First-principles data

With PBEsol+D3(BJ), we obtain for a chlorine atom occupying a selenium lattice site in BeAg2GeSe4 [I-4] (1-in-16 replacement) a net spin moment of the cell of 0.932 μB and a largest spin moment on one atom of 0.126 μB.
Calculations on a sodium atom occupying a magnesium lattice site in calcium titanate-type magnesium aluminium oxide (1-in-6 replacement) with GGA-PBEsol (remark: doubtful: the moment doesn't fit the electron count, so bands are partly filled on this k-mesh) yield a net spin moment of the cell of 0.837 μB and a largest spin moment on one atom of 0.203 μB.